DFT results

When VO2(M1) [#14] is calculated with r2SCAN+U, the mass per unit volume is 4.66 g/cm³. As measured, it has a density of 4.65 g/cm³ (specific gravity).
We ran r2SCAN on SrCu2S2 [#141] and found that its G-modulus is 17 GPa and its Young's modulus of elasticity is 46 GPa.
We ran r2SCAN+U on ZnGaMoO4 [#160] and found that its net magnetization is 0.00 μB per atom.
We ran r2SCAN on NbCr2C2 [#63] and found that its mass per unit volume is 6.69 g/cm³, its decomposition energy ΔEd (compound minus competing phases) is 189 meV atom⁻¹, its cohesive energy per atom is 5.80 eV atom⁻¹ and its density of states at the Fermi energy is 0.43 per eV per atom.
When Y3B2 [#51] is calculated with r2SCAN, the formation enthalpy is -0.32 eV atom⁻¹.
We ran r2SCAN+rVV10 on MgSc2TaS6 [P-1] and found that its net magnetization is 0.00 μB per atom.
We ran r2SCAN on BN [#194] and found that its formation enthalpy is -1.38 eV atom⁻¹. In the lab, it shows a formation enthalpy of -252.3 kJ/mol (hexagonal, 298 K).
We ran r2SCAN+rVV10 on CuRu2OI6 [#12] (remark: the magnetic order is undecided) and found that its net magnetization is 0.07 μB per atom.
When Lu3Fe2Si3 [#63] is calculated with r2SCAN, the atomic volume is 17.4 Å³ per atom.
We ran r2SCAN+rVV10 on NdFeTe3 [#129] and found that its mass per unit volume is 6.71 g/cm³, its decomposition energy ΔEd (compound minus competing phases) is 58 meV atom⁻¹ and its density of states at the Fermi energy is 0.17 per eV per atom.
When LaNiInRuO6 [#13] is calculated with r2SCAN+U, the atomic volume is 12.0 Å³ per atom.
We ran r2SCAN on La3NiAlSe7 [#173] and found that its net magnetization is 0.00 μB per atom.